Simulation summary

Task: estimate the PBEsol on HSE06 geometries result for a Ni-for-Hf substitution in monoclinic HfO2 (charge -2, spin 1, about C1 symmetry, nucleus: Hf with 7 O at 1.97 to 2.28 Å, 3.78 Å from the atom with the most spin) (remark: hardly checked against measurements for such a metal; the isotropic part lacks core polarization).
Answer: ¹⁷⁷Hf isotropic hyperfine parameter a_iso 9.83 MHz and axial part (A∥ − A_iso)/2 of the ¹⁷⁷Hf hyperfine tensor 0.59 MHz

Task: estimate the DD-PBE0 on HSE06 geometries result for an O vacancy in hafnon (HfSiO4) (charge -1, spin 1/2, about Cs symmetry, nucleus: Hf with 7 O at 2.14 to 2.76 Å, with the most spin) (remark: hardly checked against measurements for such a metal; this charge is never the stable one; the orbital term is left out, and may be large; the isotropic part lacks core polarization).
Answer: ¹⁷⁷Hf isotropic hyperfine parameter a_iso -52.4 MHz and axial part (A∥ − A_iso)/2 of the ¹⁷⁷Hf hyperfine tensor -9.24 MHz

Task: estimate the HSE result for a La-for-Zr substitution in ordered Hf0.5Zr0.5O2 (No. 7) (polar orthorhombic phase, Hf and Zr in alternate (001) planes, charge +2, spin 3/2, about C1 symmetry, nucleus: Hf with 7 O at 2.02 to 2.32 Å, 5.11 Å from the atom with the most spin) (remark: a lower, rearranged state exists; the ground state is unsure; the defect's images may have set the spin's place; the isotropic part lacks core polarization).
Answer: ¹⁷⁷Hf isotropic hyperfine parameter a_iso -8.67 MHz and axial part (A∥ − A_iso)/2 of the ¹⁷⁷Hf hyperfine tensor -0.35 MHz